Computed values

Crystal	Symmetry	Case	Functional	Remark	Result
rutile (TiO2)	-	H_{i}-H_{i} associate, charge 0, spin 1, about C1 symmetry, nucleus: Ti with 6 O at 1.98 to 2.04 Å, with the most spin	DD-PBE0 on HSE06 geometries	-	net spin on the atom (in its Voronoi cell) 0.607 electrons
Ti5Si3	P6_3/mcm, no. 193	molybdenum interstitial migration	RPBE on r2SCAN geometries	not checked against measurements; a lower, disordered structure isn't counted	energy of the true interstitial above the lowest form, where it takes a host atom's site 0.23 eV